First-principles data

r2SCAN ΔSCF on r2SCAN+rVV10 geometries gives a C atom (in C6H18AlN3; bonded to 3 H and N; C-N 1.49 Å; one of 2 alike) of reacted Al(NMe2)3 (turned into C6H18AlClN3 (with Cl from the slab, on Si)) on dimerized Si(100) (2×1) with a monolayer of Cl, one on each dimer atom (adsorbate coverage of 0.85 per nm²) (remark: its lab check passed, but had no case like this; other products may be lower) a C 1s core-level binding energy (CLBE, from the surface's pre-adsorption vacuum level, aligned to one measured peak) of 290.51 eV.
transition-state theory with Eckart tunneling on ωB97M-V//ωB97X-D3(BJ) predicts that the formation of SiH₂(CH₃)(N(CH₃)₂) and InH(CH₃)₂ from SiH₃N(CH₃)₂ and In(CH₃)₃ by gas-phase ligand exchange (remark: not checked against measurements) has a log₁₀[k∞(100 °C)/(cm³ molec⁻¹ s⁻¹)] of -29.0, a log₁₀[k∞(200 °C)/(cm³ molec⁻¹ s⁻¹)] of -26.3, a log₁₀[k∞(300 °C)/(cm³ molec⁻¹ s⁻¹)] of -24.6 and a log₁₀[k∞(400 °C)/(cm³ molec⁻¹ s⁻¹)] of -23.3.
r2SCAN+rVV10 gives ZrO₂:Nd (Pca2₁, 6.25% cation-site substitution, 1.56% of O sites vacant for charge balance) ((111) thin film, in-plane biaxial strain 0%, one Zr₃₀Nd₂O₆₃ quasirandom supercell, homogeneous ferroelectric switching along the Pbcm path in which O²⁻ penetrates the cation planes) (remark: this method missed its lab check; real films switch at far lower fields) an intrinsic Ec from the steepest slope of the path (forward) of 14.9 MV/cm and an intrinsic coercive field from max. dE/dP along the path, backward switching of 13.9 MV/cm.
HSE06 gives interstitial Co in zinc-blende SiGe (space group F-43m) (an ordered alloy, charge +1, spin 1, about Td symmetry, nucleus: Ge with 4 Si at 2.40 Å, 4.86 Å from the atom with the most spin, mean of 4 alike) a net spin within the atom's Voronoi cell of -0.003 electrons, a s-projected spin magnetization within the atom's PAW sphere of -0.001 electrons and a net p-electron spin within the atom's projector augmented-wave sphere of -0.002 electrons.
binary-encounter-Bethe (BEB) theory on G0W0 levels//ωB97X-D3(BJ) gives gaseous Mo(PhEt)(CO)3 (name: tricarbonyl(ethylbenzene)molybdenum) (remark: not checked against measurements) a peak electron-impact total ionization cross section (TICS) of 35.4 Å² and a position of the maximum in the electron ionisation cross-section of 76 eV.
HSE06-D3(BJ)//r2SCAN+rVV10 with a CCSD(T) cluster correction predicts that the etch step (*NH)Si(CH3)3 + HCl(g) → *NH2 + SiCl(CH3)3(g) (HCl breaking the last Si-N back bond) on α-cristobalite SiO2(101) with 4.9 single silanols per nm² (1.63 nm² cell) (remark: r2SCAN+rVV10 missed its lab check on barriers; a higher saddle may lie on the way; the saddle covers only a later part of the step; the saddle covers only part of the step) has a reverse barrier from the adsorbed products of 0.98 eV.
rev-vdW-DF2 gives the surface reaction Ti(CH₃)Cl₃* + SiCl₃* → Ti(CH₃)Cl₂* + SiCl₄* on an Si-terminated (021) slab of C49-TiSi₂ (axes a < c < b) (remark: this method missed its lab check; an adsorbed state has a lower form, perhaps behind a barrier; the path may rise further; only an estimate, as no saddle converged; further bonds break past the saddle) an energy barrier measured from the isolated adsorbed reactants of 0.21 eV.
r2SCAN on r2SCAN+rVV10 geometries predicts that a Pca2_1 ZrO₂ (011) slab in vacuum (8 cation layers) (P along c, 2 F⁻ adsorbed on the P+ surface and 2 F substituting for O on the P− surface per 38 Å²) (remark: not checked against measurements; includes the effect of the field from its faces' net charge; the bare film is only metastable; it may have no barrier to the lower form; only metastable) has a reaction energy per pair of surface charges added to the bare film, consuming HF and releasing H₂O (negative = favorable) of -2.627 eV.
r2SCAN+rVV10 gives wurtzite ZnO with Al on 4.17% of the cation sites and compensating vacancies on 2.08% of the cation sites (stress-free, one quasi-random Zn45Al2O48 cell, uniform polarization reversal through the layered hexagonal structure) (remark: this method missed its lab check; real films switch at far lower fields) an intrinsic Ec from the steepest slope of the path (forward) of 15.8 MV/cm and an intrinsic coercive field from max. dE/dP along the path, backward switching of 17.1 MV/cm.
DD-PBE0 on HSE06 geometries gives the tin-carbon pair (Sn_In–C_O) in bixbyite In₂O₃ (space group Ia3̄) (charge 0, spin 1/2, on the In site with 6 O at a mean 2.18 Å, about C1 symmetry, nucleus: Sn with 5 O at 2.09 to 2.16 Å and 1 C at 2.12 Å, part of the defect, 2.12 Å from the atom with the most spin) (remark: the isotropic part lacks core polarization) an isotropic component of the tin-119 hyperfine tensor of 525 MHz and a ¹¹⁹Sn dipolar hyperfine coupling T (A∥ = a_iso + 2T) of 7.66 MHz.
r2SCAN+rVV10 with PBEsol's Born charges and ε∞ gives perovskite CaTiO3 with 1 In for Ti and 1 Ta for Ti in 8 formula units (lowest arrangement found, stress-free, space group P1, pseudocubic axes a ≤ b ≤ c, single domain at 0 K and fixed strain) (remark: this method missed its lab check; the cell is polar, so this may be a frozen ferroelectric's response; r2SCAN+rVV10 overestimates undoped CaTiO3's permittivity) a minimum principal static relative permittivity of 80.2, a median eigenvalue of the static permittivity tensor εs of 116 and a maximum principal static relative permittivity of 174.
HSE06 gives a Si dangling bond (backed by three C) with B in place of the Si near the interface of SiO2 on the polar faces of 4H-SiC (model 3) (at a depth of 0.7 Å in 4H-SiC, measured from interface 1 between its Si face (0001) and SiO₂) (remark: one site in one model; not checked against measurements) a passivation reaction energy (negative if exothermic) exchanging atoms with α-rhombohedral B and Si (Fermi level at mid-gap of 4H-SiC) of -0.41 eV.
PBE0-D3(BJ)/SMD//B3LYP-D4 gives Si-C scission of Si(OH)₃-CF₃ by F⁻ in water, modelling a low-k film before or after plasma exposure (extra explicit waters: 3, etchant: 1 M, mechanism: associative) (remark: this method missed its lab check; the change with temperature is unreliable) a decadic logarithm of the Eyring–Polanyi rate per bond in s⁻¹ at 80 °C with etchant at 1 mol dm⁻³ of 2.4.
r2SCAN + T-matrix and Boltzmann transport predicts that Er on Si's site in 4H-SiC (space group P63mc) (4H polytype, quasi-cubic (k) Si site, charge +1, 2 unpaired electrons, no free-carrier scattering, 1e20 defects/cm³) (remark: this method missed its lab check on dopants that give free carriers; the defect's scattering is probably a little low; leaves out scattering by the defect's spin or reorientation; rough, as its electronic state depends on the k-points; sensitive to a small gap between the defect's levels) has a mean phonon-defect scattering rate τ⁻¹ at 2 THz from the force-constant perturbation VK alone of 0.90 ns⁻¹, a mean phonon-defect scattering rate τ⁻¹ at 3 THz from the force-constant perturbation VK alone of 5.9 ns⁻¹, a mean phonon-defect scattering rate τ⁻¹ at 4 THz from the force-constant perturbation VK alone of 35 ns⁻¹, a mean phonon-defect scattering rate τ⁻¹ at 6 THz from the force-constant perturbation VK alone of 260 ns⁻¹, a mean phonon-defect scattering rate τ⁻¹ at 8 THz from the force-constant perturbation VK alone of 110 ns⁻¹ and a mean phonon-defect scattering rate τ⁻¹ at 12 THz from the force-constant perturbation VK alone of 90 ns⁻¹.
r²SCAN predicts that a free-standing 0.64 nm diameter [110] nanowire of Mo3Al (space group Pm-3n) (15 atoms per repeat, as Al4Mo11) (remark: this method missed its lab check on elements' work functions) has a workfunction ϕ of 3.67 eV.
HSE06 gives F on S's site in free-standing monolayer WS2 (2H) under 2% biaxial tension (remark: a lower bound, as the guest's own compounds aren't counted; not checked against measurements) an E^f(q = 0) at the W-rich limit, F chemical potential set by gaseous F₂ of -1.21 eV and an E^f(q = 0) at the S-rich limit, F chemical potential set by gaseous F₂ of 0.14 eV.